{"formula": "YSc₃Al₂N₆", "sg": "C2/m", "xc": "DFT (PBEsol)", "computed maximum gap around the Fermi energy [eV]": 0.264, "computed HOMO-LUMO gap [eV]": 0.264}
{"formula": "ScZnSn", "sg": "Pnma", "case": "(010) surface, 8.6 Å thin film", "xc": "HSE06 hybrid DFT", "remark": "doubtful: it includes the strain energy of another functional's geometry", "surface energy σ [J m-2]": 1.01}
{"formula": "Mg₃Zn₁₈S₉P₂Te₁₀", "sg": "Cm", "case": "near configuration", "xc": "DFT-LDA", "remark": "doubtful: it includes the strain energy of another functional's geometry", "E_int of the pair (< 0 for attraction) [eV]": 0.125}
{"formula": "Ba2Sr7", "sg": "P-3m1", "case": "(10-11) surface, 10.5 Å film", "xc": "r2SCAN+D3(BJ)+SOC", "E_vac − EF [eV]": 2.47}
{"formula": "Mg₅Sb", "sg": "Cmmm", "case": "(100) surface, 11.1 Å thin film", "xc": "HSE06 hybrid DFT", "E_vac − EF [eV]": 3.67}
{"formula": "YPt₂Ge", "sg": "P6₃/mmc", "case": "Pd incorporated on the Pt sublattice (Pd_Pt), 1/16 substitution", "xc": "DFT (PBEsol)", "electronic density of states near the Fermi level (within about 0.4 eV) [states/eV per atom]": 0.400}
{"formula": "VAu3", "sg": "P4/nmm", "case": "(100) surface, 4.7 Å film", "xc": "DFT (PBEsol)", "surface energy σ [J m-2]": 1.40}
{"formula": "LaZnAl", "sg": "Pnma", "case": "(110) surface, 7.9 Å thin film", "xc": "DFT (PBEsol)", "computed bandgap energy [eV]": 0.00}
{"formula": "Fe5Co4Ge", "sg": "C2/m", "case": "(100) surface, 23.0 Å film", "xc": "r2SCAN meta-GGA", "E_vac − EF [eV]": 4.30}
{"formula": "CaSn₂S₄", "sg": "Ama2", "case": "neutral missing S atom (v_S) (3-fold site), cell size N_atoms = 28", "xc": "RS-DDH", "computed maximum gap around the Fermi energy [eV]": 1.946, "computed HOMO-LUMO gap [eV]": 1.946}
{"formula": "Pt₂GeSi₂", "sg": "P2₁/m", "case": "(010) surface, 7.2 Å thin film", "xc": "PET-MAD-S 1.6 (machine-learned potential)", "surface energy σ [J m-2]": 1.34}
{"formula": "Ti3MnPd4", "sg": "P4/mmm", "xc": "r2SCAN meta-GGA", "incompressibility [GPa]": 175}
{"formula": "Ca₂MnSbO₆", "sg": "P2₁/m", "case": "Cd incorporated on the Mn sublattice (Cd_Mn), 1/4 substitution", "xc": "r2SCAN meta-GGA", "remark": "not the ground state", "net spin magnetic moment per cell [Bohr magnetons]": 11, "highest spin moment of any atom [Bohr magnetons]": 3.418}
{"formula": "In₃GaTeSe₃", "sg": "Pm", "xc": "PET-OMat-S+D3(BJ) (machine-learned potential)", "shear modulus (VRH average) [GPa]": 14.99, "Hill Young's modulus EH [GPa]": 38.00, "isotropic Poisson ratio (VRH)": 0.268}
{"formula": "LaYP₂", "sg": "P4/mmm", "case": "neutral missing La atom (v_La), cell size N_atoms = 32", "xc": "r2SCAN+SOC", "electronic density of states near the Fermi level (within about 0.4 eV) [states/eV per atom]": 0.349}
{"formula": "NiCuSn₂", "sg": "P3̄m1", "case": "Pb incorporated on the Sn sublattice (Pb_Sn), 1/18 substitution", "xc": "DFT (PBEsol)", "substitution energy E_sub [eV]": 0.68}